DFT results

Compound	Symmetry	Case	Functional	Remark	Formation energy from the elements [eV per atom]	observed
rhombohedral Pb2SSe	R-3m	-	optB88-vdW	-	-0.7	-
rhombohedral ZnGeS2	R-3m	-	DFT (PBEsol)	-	-0.4	-
tetragonal Ba2ZrSnSe6	P4/mmm	-	DFT (PBEsol)	-	-1.2	-
cubic NaW2O6	Fm-3m	-	DFT (PBEsol)	-	-2.3	-
TaVC2	P-6	-	WC	-	0.0	-
SrSc2TiO6	R32	-	r2SCAN meta-GGA	-	-3.4	-
Co2NCl	P-4m2	-	r2SCAN meta-GGA	doubtful: it includes the strain energy of another functional's geometry	0.1	-
monoclinic MgCdZn2O4	Cm	-	DFT-LDA	doubtful: it includes the strain energy of another functional's geometry	-1.7	-
rhombohedral Li16Sb2N8O	R-3	-	PW91	doubtful: it includes the strain energy of another functional's geometry	-0.6	-
Nb2SSe3	-	sheet	PET-OMAD-S (machine-learned potential)	-	-0.9	-
monoclinic V2Ti2CN	Pm	-	rev-vdW-DF2	doubtful: it includes the strain energy of another functional's geometry	-1.0	-
rhombohedral TaCr3Si4	R3	-	r2SCAN meta-GGA	-	-0.1	-
orthorhombic PdAg5Sn2	Pmm2	-	DFT (PBE)	-	-0.1	-
trigonal Zn2AsI	P3m1	-	DFT-LDA	-	-0.3	-
trigonal Pb3ZrTi2O9	P-3m1	-	r2SCAN+rVV10	-	-2.6	-
GeScSbTe4	-	2D slab	DFT (PBE)	-	-0.5	-
rhombohedral Ge4S3Se	R-3m	-	DFT (PBEsol)	-	-0.3	-
NaAgCl2	P-3m1	-	DFT-LDA	doubtful: it includes the strain energy of another functional's geometry	-1.3	-
orthorhombic AuAg2Sn2	Aea2	-	DFT (PBEsol)	-	0.0	-
trigonal Al6PAs2Sb3	P3m1	-	DFT (PBE)	doubtful: it includes the strain energy of another functional's geometry	-0.3	-
cubic RhMn	Pm-3m	-	SCAN	-	-0.4	-
Al2InGa3N6	P31m	-	DFT (PBE)	doubtful: it includes the strain energy of another functional's geometry	-0.7	-
hexagonal SiC	P-6m2	initial space group P-6m2	LAK	doubtful: it includes the strain energy of another functional's geometry	0.2	SiC (cubic, beta, F-43m): formation enthalpy -65.3 kJ/mol, or -0.338 eV/atom (298.15 K)
rhombohedral PbMg3S4	R3m	-	DFT (PBE)	-	-1.1	-
monoclinic Pt2Bi3As	P21	-	DFT (PBEsol)	-	-0.3	-
orthorhombic Hf3Pt2Si3	Cmcm	-	SevenNet-0 (machine-learned potential)	-	-1.0	-
hexagonal HfTaN2	P-6m2	-	PET-OMat-S (machine-learned potential)	-	-1.3	-
monoclinic Hf2P3I3	Pm	-	PBE+D3(BJ)	-	-0.6	-
monoclinic InGaSiO4	C2/m	-	DFT (PBEsol)	-	-1.8	-
Y3In2Ga3	P-6m2	-	PET-OMat-S (machine-learned potential)	-	-0.3	-
VSSe	P3m1	-	DFT-LDA	doubtful: it includes the strain energy of another functional's geometry	-0.9	-
K2AgFeF6	Fm-3m	-	DFT-LDA	doubtful: it includes the strain energy of another functional's geometry	-2.5	-